Computed values

SnSiGe$_2$ in R3m, (11$\bar{2}$0) face, film thickness: 4.2 Å, termination: H by LAK → ionization potential 5.20 eV
Sb2SeTe2 in R-3m, sheet, 1 layer by PBE+D3(BJ) → mean distance to the nearest neighbour 2.947 Å, height between the outermost atoms 7.285 Å, lattice constant a 4.158 Å
CrNaSe$_2$ in R$\bar{3}$m by DFT-r2SCAN → lattice constant a 3.758 Å, lattice constant c 20.25 Å, density 4.684 g/cm³, mean distance to the nearest neighbour 2.663 Å, shortest distance between two atoms 2.566 Å [expt.: a = 3.708, c = 20.29 Å (CsCl2I type)]
Nb$_5$Te$_4$ in I4/m, C$_{\mathrm{i}}^{0}$, tellurium-rich, 27 atoms/cell by DFT (LDA) (remark: doubtful: it includes the strain energy of another functional's geometry) → formation energy 1.65 eV
Al2S3 in R-3c, I substituting for S, 1 in 18 by DFT-PBE → lattice constant a 6.140 Å, lattice constant c 16.86 Å, mean distance from the doped site to its 4 nearest neighbours 2.873 Å, change in volume per atom 4.293 %
AlGaSr in P$\bar{6}$m2, V$_{\mathrm{Sr}}^{0}$, periodic cell with 24 atoms by DFT-PBEsol → mean outward shift of the defect site's first shell of neighbours -0.010 Å, largest shift of a host atom 0.105 Å
Be$_2$CaCS in P3m1 by DFT-PBE → volume 13.0 Å³ per atom
In5AlP5As in P3m1, Cd substituting for Al, 1 in 4 by DFT-r2SCAN → substitution energy 1.56 eV
WHf$_3$O$_8$ in P1 by DFT-PBE (remark: doubtful: the cell and its end members may not have kept one structure) → energy of mixing from HfO2 and WO2 in the P21/c structure 74.96 meV/atom
MoV$_2$TiO$_{10}$ in P4, N$_{\mathrm{O}}$ (next to 1 Ti), 1 out of 20 by mBJ (remark: doubtful: the moment doesn't fit the electron count, so bands are partly filled on this k-mesh) → net spin moment of the cell 1.748 μB, largest spin moment on one atom 1.168 μB
Zr$_2$Se$_3$S in Cm, ultrathin sheet, 2L by DFT-r2SCAN (remark: doubtful) → ionization potential 5.99 eV
W$_3$Hf$_3$Sb$_2$ in R32 by TPSS → density of states within about 0.4 eV of the Fermi level 0.553 states/eV per atom